{"formula": "willemite-II silicon nitride", "xc": "non-SCC DFTB (tight binding)", "energy relative to the Fd-3m structure [meV/atom]": -708.5}
{"formula": "InGa2Bi3", "sg": "#156", "case": "biaxial ε∥ = -1.6%, (0001) plane", "xc": "PBEsol", "strain normal to the (0001) plane [%]": 1.194}